Computed values

| Formula | Case | Theory | Remark | Fermi level position above the CBM (pristine host, same electron density, compensating jellium) [eV] |
|---|---|---|---|---|
| InGaZnO4 in the R3m structure with 11.1% Ta occupancy of the Zn positions (dopant density 1.4×10²¹ cm⁻³) | layered Ga/Zn ordering, periodically repeated neutral impurities of Cs symmetry, r2SCAN lattice of the pure host crystal, spin-orbit coupling not included | r2SCAN meta-GGA | not checked against measurements; another form is close in energy, and other methods may prefer it | 1.887 |